Relaxed structures from a DFT study of the gas-phase addition WOF4 + HF → W(OH)F5

They can include metastable forms and fragments. Learned potentials proposed many of the starting structures.

A free molecule (5 F, 1 H, 1 O and 1 W atoms, singlet), relaxed in ωB97X-D3(BJ):
8
pbc="F F F"
W -0.069 -0.234 0.194
F 0.893 -1.069 -1.15
F -0.192 -1.898 0.982
F 1.476 0.028 1.171
F -1.033 0.525 1.567
F -1.654 -0.61 -0.676
O 0.126 1.358 -0.683
H 0.453 1.901 -1.404

The reactants' complex (5 F, 1 H, 1 O and 1 W atoms, singlet), relaxed in ωB97X-D3(BJ):
8
pbc="F F F"
W -0.202 0.641 0.032
F -1.693 -0.193 -0.695
F -0.923 0.318 1.703
F 0.703 0.118 -1.521
F 1.466 0.714 0.84
O -0.534 2.251 -0.237
F 0.359 -1.78 0.319
H 0.823 -2.068 -0.442
